Calculated properties

Calculations on YPt8 (I4/mmm) with DFT-r2SCAN yield a calculated density of 18.86 g/cc, a decomposition energy (negative if stable) of 50 meV/atom, an E_coh of 5.95 eV per atom and a total density of states (TDOS) at EF of 1.07 per eV per atom.
Calculations on RbPt2Ge2 (Fmmm) with DFT-r2SCAN yield a magnetic moment of 0.00 μ_B/atom.
Experiment gives TaS2 (P63/mmc) a density of 6.86 g/cm³ (hexagonal). With r²SCAN+rVV10, we obtain for 2H-TaS2 a calculated density of 6.89 g/cc, a decomposition energy (negative if stable) of -11 meV/atom and a total density of states (TDOS) at EF of 0.48 per eV per atom.
Calculations on YSiO (R-3m) with DFT-PBEsol yield a ΔEf of -2.19 eV per atom.
Calculations on ThIrAlH2 (P63/mmc) with DFT-r2SCAN yield a magnetic moment of 0.08 μ_B/atom.
With DFT-r2SCAN, we obtain for Sr2NbO4 (Cmce) a bulk elastic modulus of 140 GPa.
With DFT-HSE06, we obtain for LiB4N4 (C2/m) a calculated band gap of 3.35 eV.
Calculations on Cm3TaO7 (Ama2) with DFT-r2SCAN yield a ΔEf of -3.48 eV per atom.
Calculations on Na8Al6HSi6O26F (P1) with DFT-r2SCAN yield a ΔEf of -2.81 eV per atom.
Calculations on GeAs (C2/c) with r²SCANh yield an atomic volume of 26.1 Å3/atom.
Calculations on K19BaO(CN2)8F3 (Cm) with r²SCAN+rVV10 yield a calculated density of 2.45 g/cc, a decomposition energy (negative if stable) of 23 meV/atom and an E_coh of 4.40 eV per atom.
With DFT-r2SCAN, we obtain for Li4BiInO6 (P2/c) a ΔEf of -1.76 eV per atom.